Computed values

MgWRh2 in P4/mmm, +1.5% biaxial strain in the (100) plane | DFT-HSE06 | computed band-gap energy: 0.00 eV
tetragonal BaClBr in No. 129 | DFT-r2SCAN | computed band-gap energy: 5.23 eV